Calculated properties

amorphous mixed oxide of indium, gallium and zinc in the atomic proportions 1:4:1, O atom (bonded to 1 In, 1 Ga and 1 Zn at 1.83 to 2.00 Å), defect-free, quenched sample 7 by HSE06 on r²SCAN geometries (remark: such values missed their lab check; a learned potential made the glass) → ¹⁷O QCC (C_Q) 5.93 MHz
MgZnSe2 (P-4m2), Nb dopant on a Mg site (NbMg), an ordered alloy, in the growth that favours it most, with chemical potentials relative to the elements of -0.41 eV for Nb and -1.45 eV for Mg by r²SCAN+rVV10 with HSE06 band edges (remark: not checked against measurements) → ΔE_f(q = +2) with the Fermi energy at the VBM -0.79 eV, ΔE_f(q = +1) with the Fermi energy at the VBM 0.11 eV, ΔE_f(q = 0) with the Fermi energy at the VBM 2.66 eV, ΔE_f(q = -1) with the Fermi energy at the VBM 5.94 eV, ΔE_f(q = -2) with the Fermi energy at the VBM 9.22 eV, midgap formation energy 1.58 eV
one Pb atom on free-standing pristine monolayer 1H-MoSe2 by RPBE on r²SCAN+rVV10 geometries (remark: the same calculation in r2SCAN+rVV10 missed its lab check) → E_bind at the most favourable binding site, free-atom reference, positive when bound 0.55 eV, transition-state energy for penetration relative to the free atom 5.32 eV
Sc adatom defect in free-standing monolayer MoTe2 (2H phase) by rev-vdW-DF2 (remark: the same atoms are lower as another defect; such values missed their lab check) → (+1/0) thermodynamic transition level above the valence band edge 0.62 eV, (+1/0) thermodynamic transition level below the conduction band edge 0.49 eV, Fermi-level position of the +1/0 charge-state transition, with the vacuum level as zero -4.46 eV
CoSi2 (Fm-3m), antisite disorder, long-range order parameter 0.74, where 1 is ordered and 0 random, begun with parallel moments by LDA on PBEsol geometries (remark: not fully relaxed) → density of states at the Fermi level 0.43 states/(eV atom), energy per atom relative to the perfect crystal 0.206 eV atom⁻¹
amorphous Ti60Al15C25 (a-Ti60Al15C25), melt-quenched by DFT (PBEsol) (remark: some light atoms bonded to each other; a learned potential made the glass) → shortest Al–Al nearest-neighbor distance 2.49 angstrom, minimum Al–C interatomic distance 1.96 angstrom, minimum Al–Ti interatomic distance 2.53 angstrom, shortest C–C nearest-neighbor distance 1.43 angstrom, minimum C–Ti interatomic distance 1.97 angstrom, shortest Ti–Ti nearest-neighbor distance 2.38 angstrom
W (Pm-3n), A15 structure, in shear on (001) along [110], other stresses relaxed by r2SCAN meta-GGA (remark: the structure may change to another form before the highest stress; past the first instability in r2SCAN) → true shear stress at a shear strain of 45.5% 22.1 GPa
amorphous mixed oxide of indium, gallium and zinc in the atomic proportions 3:2:1, O atom (neighbours Ga at 1.86 Å (which has 5 O), Ga at 1.90 Å (5 O), In at 2.27 Å (6 O)), defect-free, quenched sample 8, 1 eV broadening, energy scale calibrated to ZnO's measured peak by LAK with a full core hole on r²SCAN geometries (remark: not checked against measurements; a learned potential made the glass) → O K-edge XANES peak height (absolute cross section, peak 1 of 3) 0.90 Mb, O K-edge XAS peak cross-section (peak 2 of 3) 0.75 Mb, photoabsorption cross-section σ at the 3rd of 3 O K-edge peaks 0.90 Mb
gas-phase protolysis Cu(P(CH3)3)(acac) + HCl → Cu(P(CH3)3)Cl + Hacac, Hacac: acetylacetone (enol), acac: acetylacetonate by PBE0-D3(BJ)//ωB97X-D3(BJ) (remark: the same calculation in ωB97M-V missed its lab check on activation energies) → enthalpic barrier at 298 K from infinitely separated reactants along the singlet reaction path -39.3 kJ/mol
wurtzite ZnO (P63mc), Al on Zn's site next to Cu on Zn's site, charge +1, spin 1/2, about Cs symmetry, nucleus: Cu with 4 O at 1.92 to 2.18 Å, part of the defect and with the most spin by HSE06 hybrid DFT (remark: transition-metal guests' couplings missed their lab check; much of the isotropic part may be the PAW potential's error; the orbital term is left out, and may be large) → smallest-magnitude principal value of the ⁶³Cu hyperfine tensor 38.3 MHz, ⁶³Cu principal hyperfine coupling constant (intermediate in magnitude) 50.5 MHz, principal value of A(⁶³Cu) with the largest magnitude -820 MHz, core-polarization contribution to the isotropic hyperfine coupling constant of ⁶³Cu -242 MHz
isolated Au adatom on Ir(111) under 1.5% biaxial tensile strain by RPBE (remark: the same calculation in r2SCAN+rVV10 missed its lab check on metal adatoms) → E_ads (vs. isolated atom, negative = bound) -2.481 eV
aqueous-phase scission of the germanium–silicon bond in Ge(SiH3)2(OH)-SiH3 (a molecular model for SiGe) by the NH2O⁻ ion, 3 further explicit waters, etchant at 1 mol/L, associative path by ωB97M-V/SMD//B3LYP-D4 (remark: this method missed its lab check; no saddle was found, so a constrained structure stands in for it) → electronic energy of the germanium–silicon bond cleavage transition state (TS2) referenced to the infinitely separated reactants 25.4 kJ/mol
ZrSiO4 (I4_1/amd), N dopant on an O site (NO), net spin 1 μB at charge 0 and 0 μB at charge -1 by HSE06 hybrid DFT → (0/-1) thermodynamic transition level above the valence band edge 2.48 eV, (0/-1) thermodynamic transition level below the conduction band edge 3.98 eV
clean AlN(10-10) surface, B atom (in BF2; bonded to 2 F, and to N of the surface) of reacted BF3 (split into BF2 (on Al and N) and F (on Al)), coverage 1.08 per nm² by HSE06 ΔSCF on r²SCAN+rVV10 geometries (remark: its lab check passed, but had no case like this; other products may be lower; less sure, as electrons probably drifted into a level that the hole pulls down) → B 1s core-level binding energy (CLBE, from the surface's pre-adsorption vacuum level, aligned to one measured peak) 199.13 eV
reactant complex of the gas-phase protolysis WH(CH3O)Cp2 + CH3OH → W(CH3O)2Cp2 + H2, singlet by ωB97M-V//ωB97X-D3(BJ) (remark: not checked against measurements) → enthalpy at 298 K with respect to the infinitely separated reactants -46.3 kJ/mol
solution-phase exchange [TaOF2(OH)2(H2O)]⁻ + HF ⇄ [TaOF3(OH)(H2O)]⁻ + H2O (solvent: water) by DLPNO-CCSD(T)/CBS//B3LYP-D4 plus ωB97M-V/SMD solvation with no outer waters (remark: not checked against measurements, and ωB97M-V/SMD's mean absolute error on binding constants is 9.3 log units) → log_10 K (25 °C) 9.7
the reaction Ru(PhEt)(chd)* → Ru(chd)* + PhEt* on Ru(10-15) precovered with 11.8 H per nm², 1.69 nm² cell, PhEt: ethylbenzene, chd: 1,3-cyclohexadiene by harmonic transition-state theory on optB88-vdW//rev-vdW-DF2 (remark: the same calculation in rev-vdW-DF2 missed its lab check on clean surfaces' barriers; an adsorbate's ring lies on the surface, and has nearly left its metal; the barrier may be too high, as the path starts above the reactants' lowest state; may be too fast, as any rise to the separated fragments isn't counted) → log10(k_f/s⁻¹) at 200 °C 8.8, log10(k_f/s⁻¹) at 300 °C 9.6, log10(k_f/s⁻¹) at 400 °C 10.1
bare Si(100), with buckled dimers (p(2×2)), C atom (bonded to 3 H and Si; one of 3 alike) of intact adsorbed SiMe3(OH), coverage 0.85 per nm² by HSE06 ΔSCF on r²SCAN+rVV10 geometries (remark: not checked against measurements; at best metastable, as a reacted form is lower) → core-level C 1s binding-energy shift (relative to C bonded to 3 H and Si in gaseous SiMe3(OH)) -0.10 eV
a-In-Zn-O (cation ratio In:Zn = 1:2), Zn atom (bonded to 4 O; 3.83 Å from the defect) at an O vacancy holding two H (charge 0; as two H on metals; the missing O was bonded to 1 In and 3 Zn; nearest metals Zn at 1.8 Å, In at 1.8 Å, Zn at 2.2 Å, Zn at 2.7 Å and In at 3.2 Å) by r2SCAN meta-GGA (remark: such values missed their lab check; a learned potential made the glass) → electric quadrupole interaction constant C_Q(⁶⁷Zn) -15.0 MHz, asymmetry parameter of the nuclear quadrupole interaction 0.14
In on Hf's site near the interface of amorphous HfO2 on amorphous In3GaZn2O8, 0.7 Å into the amorphous HfO2 from interface 2, at a site bonded to 8 O by r2SCAN meta-GGA (remark: one site in one model; includes a wider rearrangement of the stack; involves a charge at which the stack's own anions bond to each other; the same calculation in HSE06 missed its lab check) → effective electron correlation energy, U_eff, of the defect in charge state 0 0.26 eV
freestanding SnO2 thin film with (100) surfaces and 3 cation layers derived from the orthorhombic α-PbO2-type structure (Pbcn), indexed on a 4.7 × 5.7 × 5.2 Å cell, bare by r²SCAN+rVV10 (remark: not checked against measurements) → avg. cation Bader charge, cation layer no. 1 from surface, avg. of both faces 2.45 e, avg. cation Bader charge, cation layer no. 2 from surface, avg. of both faces 2.58 e
a-In-Zn-O (cation ratio In:Zn = 2:1), O atom (bonded to 4 In at 2.10 to 2.35 Å), defect-free, quenched sample 6 by HSE06 on r²SCAN geometries (remark: such values missed their lab check; a learned potential made the glass) → ¹⁷O QCC (C_Q) 3.42 MHz
Ru monomer on Ta(110) with a quarter of the first-layer atoms replaced by Cr by transition-state theory on PBEsol (remark: not checked against measurements; the added element's arrangement is assumed; the prefactor is assumed, and may be tenfold off) → exchange rate per path with a surface atom at 25 °C 44 s⁻¹, exchange rate per path with a surface atom at 100 °C 6100 s⁻¹
AuAl2 (Fm-3m), Re dopant on an Au site (ReAu) by optB86b-vdW on r²SCAN geometries (remark: not checked against measurements) → defect formation energy of dissolved Re, chemical potentials fixed by bulk Re and bulk Au 1.92 eV